{"compound": "hydroxyl-covered monoclinic HfO₂(-111) with OH densities of 2.3 nm⁻² (terminal) and 2.3 nm⁻² (bridging)", "system": "O atom (in C6H15O3Ti; bonded to C and Ti) of the adsorbed product of the step O-Ti(OiPr)3* + H2O → O-Ti(OH)(OiPr)2* + iPrOH (earlier: Ti(OiPr)4 binds at O-H and loses OiPr as iPrOH), coverage 0.76 per nm²", "method": "HSE06 ΔSCF on r²SCAN+rVV10 geometries", "remark": "its lab check passed, but had no case like this; the product may have lower forms", "core-level O 1s binding energy (from the vacuum level of the adsorbate-free surface, calibrated to one measured line) [eV]": 536.28, "core-level O 1s binding-energy shift (relative to the substrate's own line) [eV]": 1.09}
{"compound": "a-SiO₂ with OH coverage of 4.1 nm⁻²", "system": "O atom (in C3H9OSi; bonded to C and Si; accepting an H bond from O) of the adsorbed product of the step O-H* + SiHMe(OEt)2 → O-SiHMe(OEt)* + EtOH, coverage 0.69 per nm²", "method": "HSE06 ΔSCF on r²SCAN+rVV10 geometries", "remark": "its lab check passed, but had no case like this; one small patch, and a learned potential made the glass; the surface is metastable, as it has a lower form; the product may have lower forms", "core-level O 1s binding energy (from the vacuum level of the adsorbate-free surface, calibrated to one measured line) [eV]": 538.08, "core-level O 1s binding-energy shift (relative to the substrate's own line) [eV]": -0.09}
{"compound": "chlorinated α-Al2O3(0001), with 5.1 terminal Cl and 5.1 bridging OH per nm²", "system": "surface O atom (bonded to 3 Al, and to Al of the adsorbate; 2.6 Å below the adsorbate-free surface's top heavy atom; one of 2 alike) beside the adsorbed product of the step O-H* + AlMe2(OiPr) → O-AlMe(OiPr)* + CH4, coverage 0.73 per nm²", "method": "HSE06 ΔSCF on r²SCAN+rVV10 geometries", "remark": "its lab check passed, but had no case like this; the product may have lower forms", "core-level O 1s binding energy (from the vacuum level of the adsorbate-free surface, calibrated to one measured line) [eV]": 538.71, "core-level O 1s binding-energy shift (relative to the substrate's own line) [eV]": 0.63}
{"compound": "hydroxylated anatase TiO₂ (001) facet with 4.7 singly coordinated OH groups per nm²", "system": "surface O atom (bonded to H and Ti, and to Ga of the adsorbate; donating an H bond to O; 0.1 Å below the adsorbate-free surface's top heavy atom) beside the adsorbed product of the step O-H* + GaMe3 → O-GaMe2* + CH4, coverage 0.78 per nm²", "method": "HSE06 ΔSCF on r²SCAN+rVV10 geometries", "remark": "its lab check passed, but had no case like this; the real surface's full reconstruction is left out; the product may have lower forms", "core-level O 1s binding energy (from the vacuum level of the adsorbate-free surface, calibrated to one measured line) [eV]": 536.83, "core-level O 1s binding-energy shift (relative to the substrate's own line) [eV]": 1.07}
{"compound": "hydroxylated wurtzite ZnO(0001), with 5.6 bridging OH per nm²", "system": "surface O atom (bonded to H and Zn, and to Zn of the adsorbate; donating an H bond to O; 0.7 Å above the adsorbate-free surface's top heavy atom) beside the adsorbed product of the step O-ZnMe* + H2O → O-Zn(OH)* + CH4 (earlier: ZnMe2 binds at O-H and loses Me as CH4), coverage 0.92 per nm²", "method": "HSE06 ΔSCF on r²SCAN+rVV10 geometries", "remark": "its lab check passed, but had no case like this; the slab has an unscreened polarization field; the slab's own field lowers the top's lines by roughly 0.2 eV against the substrate's; the product may have lower forms", "core-level O 1s binding energy (from the vacuum level of the adsorbate-free surface, calibrated to one measured line) [eV]": 534.54, "core-level O 1s binding-energy shift (relative to the substrate's own line) [eV]": 1.42}